Simulation summary

[HSE06 ΔSCF on r2SCAN+rVV10 geometries] clean Cu2O(111) surface, surface Cu atom (bonded to 2 O, and to Cl of the adsorbate; 0.5 Å below the adsorbate-free surface's top heavy atom) beside reacted Si2Cl6 (split into Cl4Si2 (on Cu and O) and 2 × Cl (on Cu)), adsorbed at a surface density of 0.81 × 10¹⁴ per cm² (remark: its lab check passed, but had no case like this; another termination may be more stable; the surface is metastable, as it has a lower form; its calibration, in a metal, may not carry over; other products may be lower; less sure, as electrons probably drifted into a level that the hole pulls down; less sure for a transition metal in a compound): core-level Cu 2p3/2 binding energy (from the vacuum level of the adsorbate-free surface, calibrated to one measured line) = 936.88 eV
[RPBE ΔSCF on r2SCAN+rVV10 geometries] clean Cu(111) surface, surface Cu atom (bonded to 9 Cu, and to O of the adsorbate; 0.2 Å above the adsorbate-free surface's top heavy atom) beside the adsorbed product of the step AlMe2(OiPr) → AlMe(OiPr)* + Me*, adsorbed at a surface density of 1.14 × 10¹⁴ per cm² (remark: its lab check passed, but had no case like this; the product may have lower forms): core-level Cu 2p3/2 binding energy (from the Fermi level, calibrated to one measured line) = 932.40 eV, core-level Cu 2p3/2 binding-energy shift (relative to the substrate's own line) = -0.41 eV